We ran r2SCAN+U and HSE06 on Rb₂Co(H₂P₂O₇)₂·2H₂O [P1̄] and found that its highest infrared-active longitudinal optical mode frequency is 3480 cm^-1. We ran r2SCAN+rVV10 and r2SCAN on AuCN [P6mm] and found that its strongest infrared line wavenumber is 2273 cm^-1, its IIR of the strongest band is 458 km/mol, its ΣI_IR is 539 km/mol and its highest infrared-active longitudinal optical mode frequency is 2290 cm^-1. We ran HSE06 + SOC on p-type carriers in Sr₃Nb₂O₈ [R3̄m] and found that its Seebeck coefficient S at T = 900 K and doping concentration 1e+18 cm⁻³ is 857 μV K⁻¹, its Seebeck coefficient S at T = 900 K and doping concentration 1e+19 cm⁻³ is 658 μV K⁻¹, its Seebeck coefficient S at T = 900 K and doping concentration 1e+20 cm⁻³ is 460 μV K⁻¹ and its Seebeck coefficient S at T = 900 K and doping concentration 1e+21 cm⁻³ is 262 μV K⁻¹. When Sm2ReO5 [P4/n] is calculated with r2SCAN, the static dielectric constant ε0 is 18.1. When NiRhAsO₆ [P3̄1c] (at T = 300 K) is calculated with r2SCAN+U, the median phonon mean free path for heat conduction is 52 nm, the v_median of heat-carrying phonons is 3.5 km/s and the median τph (heat carriers) is 13 ps. When BaPt₄As₆ [C2/c] is calculated with r2SCAN, the ε_inf is 19.9, the ionic dielectric constant is 4.85, the refractive index is 4.46, the refractive index anisotropy (Δn) is 0.120, the sub-bandgap reflectance is 0.402 and the high-frequency polarizability α∞ is 45.6 Å³ per formula unit. When Pb₄Zr₃TiO₁₂ [P1] is calculated with HSE06, the ε_inf is 5.40, the refractive index is 2.32, the refractive index anisotropy (Δn) is 0.065, the sub-bandgap reflectance is 0.159 and the high-frequency polarizability α∞ is 39.9 Å³ per formula unit. We ran r2SCAN on Ti₂Se₃ [R3̄] and found that its Ti–Se nearest-neighbor distance is 2.57 Å. We ran r2SCAN on Sr₄BiO₇ [P2₁] and found that its root-mean-square displacement of strontium atoms along a at 298 K is 0.082 Å, its square root of the b-axis mean-square displacement of Sr at 298 K is 0.096 Å, its r.m.s. amplitude of thermal vibration of Sr along the c-axis at T = 298 K is 0.088 Å, its root-mean-square displacement of bismuth atoms along a at 298 K is 0.063 Å, its square root of the b-axis mean-square displacement of Bi at 298 K is 0.067 Å and its r.m.s. amplitude of thermal vibration of Bi along the c-axis at T = 298 K is 0.064 Å. When the inner-shell 2p3/2 electrons of Si atoms in CdSiP₂ chalcopyrite is calculated with HSE06, the binding energy below the valence band edge is 99.67 eV. We ran r2SCAN on ZrRhCu₂ [I4/mmm] and found that its temperature coefficient of resistivity at 300 K is 0.36 % per K, its electrical resistivity at 77 K is 2.0 μΩ cm, its ρ_wire (8 nm, 300 K, best of three axes) is 21 μΩ cm, its current-weighted electron mean free path at 300 K is 15 nm, its transport relaxation time τtr (Drude model, 300 K) is 18 fs and its electron thermal conductivity ke at 300 K (WF law) is 59 W m⁻¹ K⁻¹. We ran r2SCAN on AgCuGeSe₃ [Cc] and found that its root-mean-square displacement of germanium atoms along a at 298 K is 0.108 Å, its square root of the b-axis mean-square displacement of Ge at 298 K is 0.107 Å, its r.m.s. amplitude of thermal vibration of Ge along the c-axis at T = 298 K is 0.109 Å, its root-mean-square displacement of selenium atoms along a at 298 K is 0.122 Å, its square root of the b-axis mean-square displacement of Se at 298 K is 0.117 Å and its r.m.s. amplitude of thermal vibration of Se along the c-axis at T = 298 K is 0.126 Å. When Al2O3 [Pbcn] (at 600 K) is calculated with r2SCAN, the lattice thermal conductivity κL of an individual 100 nm crystallite along the a axis is 7.8 W m⁻¹ K⁻¹, the grain-interior phonon thermal conductivity parallel to b at 100 nm grain size is 9.1 W m⁻¹ K⁻¹ and the lattice thermal conductivity κL of an individual 100 nm crystallite along the c axis is 8.1 W m⁻¹ K⁻¹. When CuGaAl₄Se₈ [P4̄2m] is calculated with r2SCAN, the effective longitudinal optical phonon frequency is 36 meV. We ran r2SCAN on WMo₃ [R3̄m] and found that its axial strain εa (%) at a volume strain of 1% is 0.33 and its linear strain along c (%) per 1% increase in volume is 0.34. We ran r2SCAN on perovskite NdRhO₃ [Pnma] (at T = 300 K) and found that its median phonon mean free path for heat conduction is 31 nm, its v_median of heat-carrying phonons is 2.8 km/s and its median τph (heat carriers) is 11 ps.